First-principles data

compound & space group & functional & result \\
\hline
PbTaO4 & C2/c & r2SCAN+rVV10 & density 9.42 g/cm³; energy above competing phases 4 meV/atom; cohesive energy 6.17 eV/atom \\
La$_4$N$_2$Te$_3$ & No. 58 & HSE & volume 30.0 Å³/atom \\
SnSiO3 & Pm-3m & GGA-PBE & volume 10.2 Å³/atom \\
Zn2FeO3 & P21 & r2SCAN+U & theoretical band gap 0.19 eV \\
NiPt3 & P4/mmm & GGA-PBEsol & density 19.18 g/cm³; states at Fermi level 1.41 per eV per atom \\
VNiB & Pnma & r²SCAN & magnetic moment 0.00 μB/atom \\
monoclinic GeAs & - & r2SCAN+rVV10 & formation energy -0.06 eV/atom \\
LiMnS$_2$ & No. 141 & r2SCAN+rVV10 & volume 16.0 Å³/atom \\